First-principles data

## Li3YAs2 (space group P-3m1, no. 164), on the lattice of Li3YP2
PBEsol results
calculated band gap E_g: 0.0 eV

## MgRh5 (space group R32, no. 155), -1.2% biaxial strain in the (0001) plane
HSE12s results
calculated band gap E_g: 0.0 eV